Calculated properties

| Compound | System | Method | Remark | Ionization energy [eV] |
|---|---|---|---|---|
| ScGe2SbS5 | atomically thin sheet, -1% biaxial strain in its plane | DFT-PBEsol | doubtful | 6.43 |